The (101̄0) surface plane of rhombohedral Li₂BaMg₂Si₂ (space group R3̄m, #166) (5.2 Å film) was studied in PBEsol, where its average nearest-neighbor distance ⟨dNN⟩ equals 2.709 Å, its z_max − z_min of the slab's atomic positions equals 5.565 Å and its minimum interatomic distance equals 2.547 Å.

The (112̄0) surface plane of rhombohedral ScZrN₂ (space group R3̄m, #166) (6.4 Å film) was studied in r2SCAN, where its average nearest-neighbor distance ⟨dNN⟩ equals 2.118 Å, its z_max − z_min of the slab's atomic positions equals 4.601 Å and its minimum interatomic distance equals 2.108 Å.

Within r2SCAN, the (110) surface plane of tetragonal Sc₄TiIn₅ (space group P4/mmm, #123) (6.6 Å film) is found to have an average nearest-neighbor distance ⟨dNN⟩ of 3.076 Å, a z_max − z_min of the slab's atomic positions of 4.617 Å and a minimum interatomic distance of 2.908 Å.

The (100) surface plane of tetragonal LaZrSi (space group P4/nmm, #129) (6.4 Å film) was studied in r2SCAN, where its average nearest-neighbor distance ⟨dNN⟩ equals 2.891 Å, its z_max − z_min of the slab's atomic positions equals 4.323 Å and its minimum interatomic distance equals 2.724 Å.

Within PBEsol, the (112̄0) surface plane of trigonal PdAg₅Sn₂ (space group P3m1, #156) (6.1 Å film) is found to have an average nearest-neighbor distance ⟨dNN⟩ of 2.729 Å, a z_max − z_min of the slab's atomic positions of 5.696 Å and a minimum interatomic distance of 2.585 Å.

The (010) surface of TaPt2 (space group Immm) (9.8 Å film) was studied in r2SCAN, where its average nearest-neighbor distance ⟨dNN⟩ equals 2.738 Å, its z_max − z_min of the slab's atomic positions equals 7.848 Å and its minimum interatomic distance equals 2.708 Å.

Within r2SCAN, the (110) surface plane of cubic ZrIrNiAl (space group F4̄3m, #216) (6.6 Å film) is found to have an average nearest-neighbor distance ⟨dNN⟩ of 2.597 Å, a z_max − z_min of the slab's atomic positions of 4.595 Å and a minimum interatomic distance of 2.498 Å.

The (110) surface of Pt2Pd3Cu (space group P4/mmm) (7.8 Å film) was studied in r2SCAN, where its average nearest-neighbor distance ⟨dNN⟩ equals 2.633 Å, its z_max − z_min of the slab's atomic positions equals 5.918 Å and its minimum interatomic distance equals 2.536 Å.